optB88-vdW//r2SCAN+rVV10 gives the reaction [C7H17NO2Si]H* + Ru(EtCp)2 → [C7H17NO2Si]Ru(EtCp)* + EtCpH (Ru(EtCp)2 = bis(ethylcyclopentadienyl)ruthenium) at a full inhibitor layer of (3-aminopropyl)triethoxysilane (bound by APTES + H* → SiC7H18NO2* + C2H6O; 1.4 per nm²), less one molecule per cell, on amorphous SiO<sub>2</sub> surface with an OH density of 4.1 nm⁻² (1.45 nm² surface unit cell) (remark: not checked against measurements; an unconfirmed saddle; one patch of a glass that a learned potential made; the slab has a lower form) a transition-state energy (relative to the separated reactants) of 1.42 eV and an activation barrier (from the adsorbed state) of 2.91 eV.
optB88-vdW//r2SCAN+rVV10 predicts that the reaction HfCp(NMe2)3 → C11H22HfN3* + H* (by C-H scission; HfCp(NMe2)3 = (cyclopentadienyl)tris(dimethylamido)hafnium) at a full inhibitor layer of iodoethane (bound by EtI → C2H4* + I* + ½ H2; 2.5 per nm²), less one molecule per cell, on clean Ru(0001) (1.57 nm² surface unit cell) (remark: not checked against measurements) has a transition-state energy (relative to the separated reactants) of -0.90 eV, an activation barrier (from the adsorbed state) of 0.89 eV, a shift of the transition-state energy by the inhibitor (inhibited less uninhibited surface, each at its best site) of 1.28 eV and a reaction energy (from the separated reactants to the adsorbed products) of -1.49 eV.
r2SCAN+rVV10 predicts that the reaction O-[C4H12NSi]* + MoO2Cl2 → O-MoOCl2(O[C4H12NSi])* at a full inhibitor layer of bis(dimethylamino)dimethylsilane (bound by SiMe2(NMe2)2 + H* → SiC4H12N* + C2H7N; 2.0 per nm²), less one molecule per cell, on amorphous TiO<sub>2</sub> surface with an OH density of 4.1 nm⁻² (1.46 nm² surface unit cell) (remark: not checked against measurements; one patch of a glass that a learned potential made) has a transition-state energy (relative to the separated reactants) of -0.20 eV, an activation barrier (from the adsorbed state) of 0.87 eV and a reaction energy (from the separated reactants to the adsorbed products) of -1.26 eV.
r2SCAN+rVV10 gives the reaction Si-CH3 + HF → Si-F + CH4 of one molecule with one Si-CH3 bond in amorphous carbon-doped silicon oxide (SiCOH) with a methyl/Si molar ratio of unity (represented by Si<sub>22</sub>C<sub>22</sub>O<sub>33</sub>H<sub>66</sub>) (scission of one 1.85 Å bond chosen for its low-energy product, with 3 O and 1 C around the attacked silicon and 3 H and 1 Si around the leaving carbon, whose other bonds lie 110°, 110° and 113° from it) (remark: barely checked against measurements; the glass is a bond-switching model; probably about 0.2 eV too low, to judge by coupled cluster on molecules) a transition-state energy (relative to the free gas and the empty glass) of 1.48 eV and an activation barrier (from the molecule's lowest state beside the bond) of 1.85 eV.
r2SCAN+rVV10 predicts that the reaction AsH3(g) → AsH2* + H* (dissociative adsorption) at the two atoms of one dimer (bare Si and bare Si) on clean Si(001)-(2×1) with one P atom in the nearest equivalent top-layer site not bonded to the reaction site (surface cell area 2.36 nm²) (remark: this method missed its lab check on barriers) has a transition-state energy (relative to the separated reactants) of -0.39 eV and a reverse barrier of 2.18 eV.
r2SCAN+rVV10 predicts that the reaction [C8H20NSi]* + HfCl4 → Cl* + [C8H20NSi]HfCl3* at a full inhibitor layer of butyl(dimethylamino)dimethylsilane (bound by SiMe2(nBu)(NMe2) → SiC8H20N* + ½ H2; 2.0 per nm²) on clean W(110) (1.48 nm² surface unit cell) (remark: not checked against measurements; from a constrained structure, not a true saddle) has a transition-state energy (relative to the separated reactants) of 0.61 eV and an activation barrier (from the adsorbed state) of 1.03 eV.
HSE06-D3(BJ)//r2SCAN+rVV10 gives the reaction O-H* + MoCl5 → O-MoCl4* + HCl at a full inhibitor layer of 3-hexyne (bound by hexyne + H* → C6H11*; 2.5 per nm²), less one molecule per cell, on amorphous HfO<sub>2</sub> surface with an OH density of 6.7 nm⁻² (1.19 nm² surface unit cell) (remark: not checked against measurements; from a constrained structure, not a true saddle; one patch of a glass that a learned potential made; the true top may be higher) a transition-state energy (relative to the separated reactants) of -1.66 eV, an activation barrier (from the adsorbed state) of 0.51 eV and a shift of the transition-state energy by the inhibitor (inhibited less uninhibited surface, each at its best site) of 0.70 eV.
ωB97M-V//r2SCAN+rVV10 gives the reaction [C6H5N]H* + HfCl4 → [C6H5N]HfCl3* + HCl at a full inhibitor layer of aniline (bound by aniline + OH* → C6H6N* + H2O; 4.5 per nm²), less one molecule per cell, on amorphous Al<sub>2</sub>O<sub>3</sub> surface with an OH density of 7.2 nm⁻² (1.11 nm² surface unit cell) (remark: not checked against measurements; one patch of a glass that a learned potential made; the slab has a lower form) a transition-state energy (relative to the separated reactants) of -0.07 eV, an activation barrier (from the adsorbed state) of 1.80 eV, a reaction energy (from the separated reactants to the adsorbed products) of -0.34 eV and a reaction energy (from the separated reactants to the separated products) of -0.73 eV.
rev-vdW-DF2//r2SCAN+rVV10 predicts that the reaction [C6H6N]* + Hf(NMe2)4 → NMe2* + [C6H6N]Hf(NMe2)3 (Hf(NMe2)4 = tetrakis(dimethylamido)hafnium) at a full inhibitor layer of aniline (bound by aniline + OH* → C6H6N* + H2O; 2.7 per nm²) on Mo native oxide, modeled as a-MoO<sub>3</sub> with 4.1 OH/nm² (1.46 nm² surface unit cell) (remark: not checked against measurements; a structure isn't fully relaxed; an inhibitor lifts off the surface, over an unknown barrier; from a constrained structure, not a true saddle; its electronic state is in doubt; one patch of a glass that a learned potential made) has a transition-state energy (relative to the separated reactants) of -0.69 eV and an activation barrier (from the adsorbed state) of 0.81 eV.
r2SCAN+rVV10 gives the reaction Ru(dmbd)(CO)3 → Ru(CO)3* + dmbd* (Ru(dmbd)(CO)3 = tricarbonyl(2,3-dimethylbutadiene)ruthenium) at a full inhibitor layer of butanethiol (bound by BuSH → C4H9S* + ½ H2; 5.6 per nm²), less one molecule per cell, on bare TiN(100) surface (1.78 nm² surface unit cell) (remark: not checked against measurements; from a constrained structure, not a true saddle; the inhibitors move aside, over an unknown barrier; the reference layer relaxed to a lower form) a transition-state energy (relative to the separated reactants) of 4.29 eV and a shift of the transition-state energy by the inhibitor (inhibited less uninhibited surface, each at its best site) of 5.35 eV.
r2SCAN on r2SCAN+rVV10 geometries gives the reaction Si-CH3 + HBr → Si-Br + CH4 of one molecule with one Si-CH3 bond in amorphous organosilicate dielectric (SiCOH) averaging 0.67 methyl groups per silicon atom (simulated as Si<sub>27</sub>C<sub>18</sub>O<sub>45</sub>H<sub>54</sub>) (average of 3 typical bonds) (remark: barely checked against measurements; the glass is a bond-switching model; probably about 0.2 eV too low, to judge by coupled cluster on molecules; at some sites a higher saddle may lie on the way) a transition-state energy (relative to the free gas and the empty glass) of 1.74 eV and an activation barrier (from the molecule's lowest state beside the bond) of 1.87 eV.
optB88-vdW//r2SCAN+rVV10 gives the reaction N-H* + Ru(tmm)(CO)3 → N-Ru(CO)3(tmm·H)* (Ru(tmm)(CO)3 = tricarbonyl(trimethylenemethane)ruthenium) at a full inhibitor layer of 2,2,6,6-tetramethyl-3,5-heptanedione (enol) (bound by Hthd + NH2* → C11H19O2* + NH3; 1.7 per nm²), less one molecule per cell, on amorphous Si<sub>3</sub>N<sub>4</sub>, surface groups: 4.3 NH<sub>2</sub>/nm² + 4.3 NH/nm² (1.16 nm² surface unit cell) (remark: not checked against measurements; from a constrained structure, not a true saddle; its edge-sharing tetrahedra may be unusually reactive; one patch of a glass that a learned potential made; the reference layer relaxed to a lower form; the slab has a lower form; the true top may be higher) a transition-state energy (relative to the separated reactants) of 0.13 eV, an activation barrier (from the adsorbed state) of 1.09 eV and a shift of the transition-state energy by the inhibitor (inhibited less uninhibited surface, each at its best site) of 0.00 eV.
ωB97M-V//r2SCAN+rVV10 gives the reaction O-H* + Hf(NMe2)4 → O-Hf(NMe2)3* + HNMe2 (Hf(NMe2)4 = tetrakis(dimethylamido)hafnium) at a full inhibitor layer of acetic acid (bound by AcOH + OH* → C2H3O2* + H2O; 4.5 per nm²), less one molecule per cell, on hydroxylated (-111) surface of monoclinic ZrO<sub>2</sub>, with 4.5 bridging OH groups per nm² (1.33 nm² surface unit cell) (remark: not checked against measurements; from a constrained structure, not a true saddle) a transition-state energy (relative to the separated reactants) of -1.28 eV and a shift of the transition-state energy by the inhibitor (inhibited less uninhibited surface, each at its best site) of 1.36 eV.
r2SCAN+rVV10 predicts that the ligand transfer F* + Al(CH3)3 → CH3* + AlF(CH3)2, which hands CH3 to a top Sn atom (originally bonded to 6 F) on (001) facet of SnF<sub>4</sub> (surface unit cell of 1.65 nm²) (remark: this method missed its lab check on barriers; a higher saddle may lie on the way; a lower path may exist) has a transition-state energy (relative to the separated reactants) of -0.46 eV, a reverse barrier (from the adsorbed products) of 2.62 eV and an overall barrier (largest rise from any state to a later one, desorption included) of 1.09 eV.
HSE06-D3(BJ)//r2SCAN+rVV10 predicts that the reaction O-[C5H13O2Si]* + Ru(EtCp)2 → O-Ru(EtCp)* + [C5H13O2Si]EtCp (Ru(EtCp)2 = bis(ethylcyclopentadienyl)ruthenium) at a full inhibitor layer of trimethoxy(propyl)silane (bound by Si(nPr)(OMe)3 + H* → SiC5H13O2* + CH4O; 1.6 per nm²) on amorphous Ta<sub>2</sub>O<sub>5</sub> surface with an OH density of 4.7 nm⁻² (1.27 nm² surface unit cell) (remark: not checked against measurements; a higher saddle may lie on the way; from a constrained structure, not a true saddle; one patch of a glass that a learned potential made; the products lie above the transition state; the slab has a lower form) has a transition-state energy (relative to the separated reactants) of 3.64 eV.
r2SCAN+rVV10 gives the reaction RuO4 → RuO3* + O* at a full inhibitor layer of 3-hexyne (bound by hexyne → C6H9* + ½ H2; 2.7 per nm²), less one molecule per cell, on bare Cu(111) (1.48 nm² cell) (remark: not checked against measurements) a transition-state energy (relative to the separated reactants) of -3.47 eV, an activation barrier (from the adsorbed state) of 0.01 eV, a shift of the transition-state energy by the inhibitor (inhibited less uninhibited surface, each at its best site) of -0.66 eV and a reaction energy (from the separated reactants to the adsorbed products) of -3.55 eV.
HSE06-D3(BJ)//r2SCAN+rVV10 predicts that the reaction N-H* + MoOCl4 → N-MoCl4(OH)* on AlN(0001), with NH2 on three in four of the top Al atoms and NH3 on the rest (1.00 nm² cell) (remark: r2SCAN+rVV10 missed its lab check on barriers; other bonds change too; the polar slab has an unscreened field) has a transition-state energy (relative to the separated reactants) of 0.07 eV.
r2SCAN+rVV10 predicts that the reaction [C2H4O]H* + MoO2Cl2 → [C2H4O]MoO2Cl* + HCl at a full inhibitor layer of ethanol (bound by EtOH → C2H5O* + ½ H2; 4.2 per nm²) on clean Pt(111) (1.67 nm² surface unit cell) (remark: not checked against measurements; an unconfirmed saddle; the reference layer relaxed to a lower form) has a transition-state energy (relative to the separated reactants) of -0.23 eV and an activation barrier (from the adsorbed state) of 0.51 eV.
rev-vdW-DF2 on r2SCAN+rVV10 geometries gives the reaction Si-O + NH3 → Si-NH2 + H-O of one molecule with one Si-O bond in amorphous Al2SiO5 (at one 1.61 Å bond picked for a low transition state, with the attacked Si bonded to 4 O, and the leaving O to 1 Si and 1 Al at an angle of 122° to the bond) (remark: barely checked against measurements; a learned potential made the glass; other bonds change too; probably about 0.2 eV too low, to judge by coupled cluster on molecules; the search is unsure in glasses with a metal; the attacked bond doesn't fully break) a transition-state energy (relative to the free gas and the empty glass) of 0.79 eV.
PBE0-D3(BJ) on r2SCAN+rVV10 geometries predicts that the reaction Si-CH3 + H2 → Si-H + CH4 of one molecule with one Si-CH3 bond in a-SiCN:H (39 at.% H, Si<sub>36</sub>N<sub>22</sub>C<sub>28</sub>H<sub>54</sub>) (average of 3 typical bonds) (remark: barely checked against measurements; the glass is a bond-switching model; probably about 0.2 eV too low, to judge by coupled cluster on molecules) has a transition-state energy (relative to the free gas and the empty glass) of 2.80 eV and an activation barrier (from the molecule's lowest state beside the bond) of 2.94 eV.
HSE06-D3(BJ)//r2SCAN+rVV10 gives the reaction [C4H9S]* + HfCl4 → Cl* + [C4H9S]HfCl3 at a full inhibitor layer of butanethiol (bound by BuSH + OH* → C4H9S* + H2O; 5.6 per nm²), less one molecule per cell, on Cu2O(100) with 5.6 bridging OH per nm² (a model of copper's native oxide) (1.43 nm² cell) (remark: not checked against measurements; from a constrained structure, not a true saddle; the true top may be higher) a transition-state energy (relative to the separated reactants) of 1.62 eV and an activation barrier (from the adsorbed state) of 2.11 eV.
r2SCAN+rVV10 gives the reaction MoO2Cl2 → MoO2Cl* + Cl* at a full inhibitor layer of aniline (bound by aniline → C6H6N* + ½ H2; 2.0 per nm²), less one molecule per cell, on clean Co(0001) (1.47 nm² surface unit cell) (remark: not checked against measurements; from a constrained structure, not a true saddle) a transition-state energy (relative to the separated reactants) of -2.52 eV and an activation barrier (from the adsorbed state) of 0.43 eV.